Compound; Symmetry; System; Theory; Remark; Result
reaction 2 Ru(dmbd)(CO)3(g) + 3 SiH3N(CH3)2(g) → Ru2Si3(s) + 3 CH3NCH2(g) + 6 C2H2(g) + 6 CO(g) + 10 H2(g); -; dmbd: 2,3-dimethylbutadiene; ωB97M-V with measured sublimation enthalpies and rev-vdW-DF2's formation energy of the solid; this method missed its lab check; reaction enthalpy at 298 K 17.41 eV
amorphous multicomponent oxide with In, Ga and Zn cations in a mole ratio of 1:1:2; -; Zn atom (bonded to 4 O at 1.95 to 2.08 Å), defect-free, quenched sample 6; HSE06 on r2SCAN geometries; "such values missed their lab check; a learned potential made the glass"; quadrupole coupling C_Q of ⁶⁷Zn 17.9 MHz
NH3 adsorbed on bare Ir(111); -; coverage 0.98 per nm², intact; RPBE; the same calculation in r2SCAN+rVV10 missed its lab check; adsorption energy (negative if bound) -0.73 eV
gaseous P(NMe2)2⁺; -; singlet, cation of: bis(dimethylamido)phosphorus; ωB97X-D3(BJ); -; "P-N distance (center to ligand) 1.614 Å; N-P-N angle 110 degrees"
a-SiO2 slab with 4.1 surface OH per nm²; -; "reaction O-H* + Mo(NtBu)2(NMe2)2 → O-Mo(NtBu)2(NMe2)* + HNMe2 (Mo(NtBu)2(NMe2)2 = bis(tert-butylimido)bis(dimethylamido)molybdenum) at a full inhibitor layer of butylphosphonic acid (bound by BuPO3H2 + OH* → PC4H10O3* + H2O; 3.4 per nm²), 1.45 nm² cell, gas at 10 Pa"; transition-state theory on ωB97M-V//r2SCAN+rVV10; "not checked against measurements; from a constrained structure, not a true saddle; one patch of a glass that a learned potential made; the final products' energy is unknown; the slab has a lower form; with estimated vibrations"; "log10 of the net rate per site in s⁻¹, ignoring competing reactions (150 °C) -49.7; log10 of the net rate per site in s⁻¹, ignoring competing reactions (250 °C) -41.8; log10 of the net rate per site in s⁻¹, ignoring competing reactions (350 °C) -36.3"
Si-rich antiphase boundary on (1 1 1) with displacement vector 1/2[1 0 0] in fluorite CoSi2; -; -; r2SCAN + Landauer transport; this method missed its lab check on pure metals' clean boundaries; "specific resistance 0.841 fΩ m²; mean electron reflection probability 41.0 %; Landauer conductance per area 0.4873 ×10¹⁵ S/m²"
beta-trisilicon tetranitride; -; magnesium substituting for silicon, charge 0, spin 1, about Cs symmetry, nucleus: N with 3 Si at 1.74 to 1.77 Å, 2.84 Å from the atom with the most spin, mean of 2 alike; r2SCAN on HSE06 geometries; in a test radical the isotropic part was over 25% off the all-electron value; "isotropic ¹⁴N hyperfine coupling a 4.17 MHz; axial ¹⁴N hyperfine coupling b (A∥ = a + 2b) 2.83 MHz"
gaseous TiF4(C2H4); -; name: (ethylene)tetrafluorotitanium; r2SCAN-D4//ωB97X-D3(BJ); not checked against measurements; "vertical ionization energy 10.97 eV; adiabatic ionization energy (the cation is in loosely held pieces) 9.94 eV; vertical electron affinity 0.43 eV; adiabatic electron affinity (the anion is in loosely held pieces) 1.14 eV; anion vertical detachment energy (the anion is in loosely held pieces) 2.18 eV"
a-Al2O3 slab with 7.2 surface OH per nm²; -; reaction O-H* + PCl3 → O-PCl2* + HCl, 1.11 nm² cell; rev-vdW-DF2//r2SCAN+rVV10; "r2SCAN+rVV10 missed its lab check on barriers; a lower path may exist; one patch of a glass that a learned potential made; other bonds change too; the slab has a lower form"; transition-state energy (relative to the separated reactants) 0.11 eV
H/Si(100)-(2×1) with H-Si-Si-H dimers; -; "etch step (*O)2(*SiH)SiF + HF(g) + H2O(g) → (*O)(*SiH)SiF2 + *OH + H2O(g) (HF breaking the Si-O back bond, with H2O as the proton's relay; O inserted in two of its back bonds), 1.18 nm² cell"; RPBE//r2SCAN+rVV10; r2SCAN+rVV10 missed its lab check on barriers; "activation barrier (from the adsorbed state) 0.84 eV; transition-state energy (relative to the separated reactants) 0.66 eV; reverse barrier (from the adsorbed products) 0.81 eV"
gaseous InH3(AsH3); -; name: (arsine)trihydridoindium; binary-encounter-Bethe (BEB) theory on Hartree-Fock orbitals with an ωB97M-V threshold; not checked against measurements; "electron-impact ionization rate coefficient (Maxwellian electrons, kT = 2 eV) 4.2e-16 m³/s; electron-impact ionization rate coefficient (Maxwellian electrons, kT = 3 eV) 3.1e-15 m³/s; electron-impact ionization rate coefficient (Maxwellian electrons, kT = 5 eV) 1.8e-14 m³/s; electron-impact ionization rate coefficient (Maxwellian electrons, kT = 10 eV) 8.5e-14 m³/s"
monoclinic hafnium(IV) oxide; P21/c; vacant O lattice site, threefold O site, neutral, 1e20 defects/cm³, averaged over directions; PBEsol (partly with r2SCAN force constants) + T-matrix and Boltzmann transport; "the same calculation in r2SCAN missed its lab check; the host's anharmonic force constants fit less well than usual; a lower structure may have been missed; this charge state may not be the stable one"; "lattice thermal conductivity at 300 K (free paths limited by boundaries to 20 nm) 4.93 W/(m K); lattice thermal conductivity at 300 K (free paths limited by boundaries to 100 nm) 7.47 W/(m K); lattice thermal conductivity at 300 K (free paths limited by boundaries to 1000 nm) 10.3 W/(m K)"